Simulation summary

| crystal | space group | method | computed Eg [eV] |
|---|---|---|---|
| Ba2B4Se13 | P21/c | HSE06 | 2.25 |